crystal  symmetry  functional  density of states N(E) averaged over approximately EF ± 0.2 eV [states/eV per atom]  ⟨vF⟩ [10⁵ m/s]
lanthanum boride La2B  #166  r²SCAN  0.983  3.156